DFT results

According to GFN1-xTB (tight binding), Sn2Si3 (#8) (biaxial ε∥ = -2%, (001) plane) has an average volume per atom of 25.2 A^3/atom.